Calculated properties

When Y₂Si₂O₇ (110) (thortveitite structure) covered by Cr (110) is calculated with r2SCAN+rVV10 (remark: this method failed a lab check: a work of adhesion's change between two substrates), the work of separation W_sep is 1.59 J/m^2, the metal–substrate work of adhesion Wa (not exceeding 2σ_metal) is 1.59 J/m^2 and the θc is 120 °.
When the (301) surface of Hf2Ti3BN4 (C2/m) is calculated with r²SCAN, the specific surface energy is 1.51 J/m^2.
We ran r2SCAN+rVV10 on orthorhombic perovskite BaTiO₃ (100)/CdTe (100), coincidence cell 2 and found that its work of separation W_sep is 0.603 J/m^2, its shortest interatomic distance across the interface is 2.30 Å and its interface dipole is -0.831 eV.
We ran r2SCAN+rVV10 with HSE06 band edges on the 2D heterostructure HfS₂/SnSb₂Te₄ (remark: unreliable, as it has next to no gap; this method failed a lab check: barrier for holes) and found that its barrier height for holes going from SnSb₂Te₄ to HfS₂ is 1.68 eV.
When LaOF (001) on a CaS (100) substrate is calculated with r2SCAN+rVV10 with HSE06 band edges, the barrier height for holes going from LaOF to CaS is -1.06 eV and the barrier height for electrons going from CaS to LaOF is 1.94 eV.
When C2/m MgMoO4(110) on I-42d MgSiAs2(110) is calculated with r2SCAN+rVV10 with HSE06 band edges, the barrier height for holes going from MgMoO₄ to MgSiAs₂ is -4.08 eV and the barrier height for electrons going from MgSiAs₂ to MgMoO₄ is -0.719 eV.
We ran r2SCAN+rVV10 on CuInS₂ (101)/BaO (100) and found that its work of separation W_sep is 0.553 J/m^2, its shortest interatomic distance across the interface is 2.03 Å and its interface dipole is 1.69 eV.
When Mg on BP(001) is calculated with r2SCAN with HSE06 band edges (remark: this method failed a lab check: a barrier's change between two contacts on one III–V crystal; this method failed a lab check: a barrier's change between two nitrides or other such compounds on Si or Ge), the n-type SBH is 0.646 eV and the p-type SBH is 1.30 eV.
When Ca₃BiN (110) on a PtP₂ (110) substrate is calculated with r2SCAN+rVV10 with HSE06 band edges, the barrier height for holes going from Ca₃BiN to PtP₂ is 1.20 eV and the barrier height for electrons going from PtP₂ to Ca₃BiN is 0.147 eV.
We ran r2SCAN+rVV10 with HSE06 band edges on CeO₂ (110) on an InTaO₄ (110) substrate and found that its barrier height for holes going from CeO₂ to InTaO₄ is 0.234 eV and its barrier height for electrons going from InTaO₄ to CeO₂ is -1.65 eV.
We ran r2SCAN+rVV10 with HSE06 band edges on a body-centered cubic W (110)/MgCN₂ (011̄2) Schottky contact (remark: this method failed a lab check: a barrier's change between two metals on one substrate) and found that its n-type SBH is 1.96 eV and its p-type SBH is 3.07 eV.
We ran r2SCAN+rVV10 on Sr-ended SrHfO₃ (010) (orthorhombic perovskite structure) covered by Ir (111) and found that its interface distance d_int is 2.36 Å.
We ran r2SCAN+rVV10 on I41/a ZrGeO4(001) on I41/a HfGeO4(001) and found that its work of separation W_sep is 2.83 J/m^2, its shortest interatomic distance across the interface is 2.25 Å and its interface dipole is -0.180 eV.
When BeO (112̄0) on a Cs₂O (0001) substrate is calculated with r2SCAN+rVV10 with HSE06 band edges, the barrier height for holes going from BeO to Cs₂O is -6.01 eV and the barrier height for electrons going from Cs₂O to BeO is 1.32 eV.
When an amorphous SiO₂/HfO₂ gate stack with 75% Zr–25% C oxide dipole layer is calculated with r²SCAN (remark: a learned potential made the glass), the ΔVth is -0.107 V, the thickness increase is 2.94 Å and the ΔE per cation vs. crystalline oxide is 0.347 eV.
We ran r2SCAN+rVV10 on Rb₂S₃ (110)/Al₆Ge₅ (112̄0) and found that its work of separation W_sep is 0.811 J/m^2, its shortest interatomic distance across the interface is 2.20 Å and its interface dipole is -1.11 eV.
When AlP (110)/RbLaO₂ (101̄4) is calculated with r2SCAN+rVV10, the work of separation W_sep is 0.794 J/m^2, the shortest interatomic distance across the interface is 1.74 Å and the interface dipole is 2.14 eV.
When a Ni₃S₂ (101̄1)/CaP (101̄0) Schottky contact is calculated with r2SCAN+rVV10 with HSE06 band edges (remark: this method failed a lab check: a barrier's change between two metals on one substrate), the n-type SBH is 0.756 eV and the p-type SBH is 0.271 eV.
We ran r2SCAN+rVV10 with HSE06 band edges on Mg₂NF (101) on a K₂Te (110) substrate, coincidence cell 2 and found that its barrier height for holes going from Mg₂NF to K₂Te is -0.0119 eV and its barrier height for electrons going from K₂Te to Mg₂NF is 0.879 eV.
We ran r2SCAN+rVV10 with HSE06 band edges on the 2D heterostructure WSe₂/BiI₃ (remark: this method failed a lab check: barrier for holes) and found that its barrier height for holes going from BiI₃ to WSe₂ is -1.57 eV.
When CF on HfS2 is calculated with r2SCAN+rVV10 with HSE06 band edges (remark: this method failed a lab check: barrier for holes), the barrier height for holes going from HfS₂ to CF is 2.11 eV.
When cubic ZnS (110) on a Si₃Ge (112) [diamond structure (110)] substrate is calculated with r2SCAN+rVV10 with HSE06 band edges, the barrier height for holes going from ZnS to Si₃Ge is -1.89 eV and the barrier height for electrons going from Si₃Ge to ZnS is 0.692 eV.
We ran r2SCAN+rVV10 on fcc Co (111)/Al (111) and found that its work of separation W_sep is 3.66 J/m^2, its shortest interatomic distance across the interface is 2.29 Å and its work function of Co minus that of Al is 1.16 eV.
When a hexagonal YSi₂ (101̄0)/CoAl₂O₄ (100) Schottky contact is calculated with r2SCAN+rVV10 with HSE06 band edges (remark: this method failed a lab check: a barrier's change between two metals on one substrate), the n-type SBH is 2.88 eV and the p-type SBH is 2.21 eV.
We ran r2SCAN+rVV10 on SrCuAs (112̄0)/Sr₄As₂O (101) and found that its work of separation W_sep is 0.893 J/m^2, its shortest interatomic distance across the interface is 2.35 Å and its interface dipole is 0.927 eV.
When a TaN (101̄0) [P6̄m2]/Co₃O₄ (100) Schottky contact is calculated with r2SCAN+rVV10 with HSE06 band edges (remark: this method failed a lab check: a barrier's change between two metals on one substrate), the n-type SBH is 1.13 eV and the p-type SBH is 2.07 eV.
We ran r2SCAN+rVV10 with HSE06 band edges on MnO₂ (110) on a hexagonal MoS₂ (0001) substrate and found that its barrier height for holes going from MnO₂ to MoS₂ is -1.05 eV and its barrier height for electrons going from MoS₂ to MnO₂ is -0.721 eV.
When RbErO₂ (0001)/hexagonal BN (0001) is calculated with r2SCAN+rVV10, the work of separation W_sep is 0.193 J/m^2, the shortest interatomic distance across the interface is 3.64 Å and the interface dipole is -0.0495 eV.
When P4/mbm Mo3B2(201) on Fm-3m CoO(100) is calculated with r2SCAN+rVV10, the shortest interatomic distance across the interface is 2.03 Å and the interface dipole is 1.05 eV.
When SrGd₂O₄ (001) on a P₂O₅ (100) substrate is calculated with r2SCAN+rVV10 with HSE06 band edges (remark: 4f levels left out), the barrier height for holes going from SrGd₂O₄ to P₂O₅ is 5.07 eV and the barrier height for electrons going from P₂O₅ to SrGd₂O₄ is 2.55 eV.
When P-3m1 SrMg2Bi2(0001) on F-43m GaAs(111)B is calculated with r2SCAN+rVV10, the work of separation W_sep is 1.26 J/m^2, the shortest interatomic distance across the interface is 2.59 Å and the interface dipole is -1.69 eV.
We ran r²SCAN on FeCo₄Ni₇ (P1̄) and found that its mass density is 9.09 g/cc, its energy relative to competing phases is 31 meV atom⁻¹, its cohesive energy is 4.71 eV per atom and its DOS at EF is 0.79 per eV per atom.